Compound; Case; Functional; Remark; Result
fluorinated monoclinic HfO2(-111) surface (18.3 F/nm²); "C atom (bonded to 3 H and N; one of 8 alike) of intact adsorbed Zr(NMe2)4, θ = 0.76 nm⁻²"; HSE06 ΔSCF on r2SCAN+rVV10 geometries; "not checked against measurements; the surface is metastable, as it has a lower form; a bond of the surface opens"; C 1s core-level binding-energy shift relative to C bonded to 3 H and N in gaseous Zr(NMe2)4, averaged over 8 such atoms 1.40 eV
α-cristobalite SiO2(101) with 4.9 Q³ silanols/nm²; "C atom (in C12H16HfN; bonded to H, 2 C and Hf; one of 8 alike) of the adsorbed product of the step O-Hf(MeCp)2(OMe)* + NH3 → O-Hf(MeCp)2(NH2)* + MeOH (earlier: Hf(MeCp)2Me(OMe) binds at O-H and loses Me as CH4), θ = 0.61 nm⁻²"; HSE06 ΔSCF on r2SCAN+rVV10 geometries; "not checked against measurements; the product may have lower forms"; core-level C 1s binding-energy shift (relative to C bonded to H, 2 C and Hf in gaseous Hf(MeCp)2Me(OMe), a mean over 4 such atoms) 0.38 eV
pristine (0001) facet of α-phase Al2O3; "C atom (bonded to 3 H and C; one of 8 alike) of intact adsorbed Ti(OiPr)4, θ = 0.73 nm⁻²"; PBEsol ΔSCF on r2SCAN+rVV10 geometries; not checked against measurements; core-level C 1s binding-energy shift (relative to C bonded to 3 H and C in gaseous Ti(OiPr)4) -0.24 eV